## gas-phase reaction Ca(triaz)2 → Ca(triaz) + triaz, triaz: 1,3-diisopropyltriazenido
PBE0-D3(BJ) results
d_reactant(Ca-N), leaving ligand: 2.328 Å
total Wiberg-Mayer bond order to the dissociating ligand: 0.44
sum of Bader atomic charges over the leaving ligand in the reactant: -0.81 e
electronic bond dissociation energy without fragment relaxation: 438 kJ mol⁻¹